First-principles data

Formula & Symmetry & System & Method & Remark & Result \\
\hline
CeCu3Mn4O12 & Im-3, no. 204 & - & r2SCAN & the magnetic order is undecided & magnetic moment 0.51 μB per atom \\
PbFe2O(PO4)2 & Pmc21 & - & r2SCAN+U & - & largest site-resolved magnetic moment 4.01 μB; magnetisation μ$_{0M}$ 0.00 T; energy gain of the FM state over the most stable alternative spin configuration -86 meV per magnetic atom \\
orthorhombic ordered Ta$_{1.75}$Nb$_{0.25}$W & Immm & slab: large & RPBE & - & DFT-RPBE adsorption energy E$_{ads}$ of H -0.92 eV \\
Ca4Al6O13 & I-43m & - & TASK & - & calculated band gap 6.60 eV \\
tetragonal La$_{2}$MgCu$_{2}$(201) & P4/mbm & - & r2SCAN & - & E$_{surf}$ 0.88 J/m2 \\
monoclinic Ba$_{2}$Ir$_{3}$O$_{8}$(111) & C2/m & - & r2SCAN & - & E$_{surf}$ 0.87 J/m2 \\
α-titanium nitride bromide & Pmmn & - & r2SCAN+rVV10 & - & calculated band gap 0.89 eV \\
orthorhombic Zr$_{4}$N & Cmce & - & PBEsol & - & compression modulus 118 GPa \\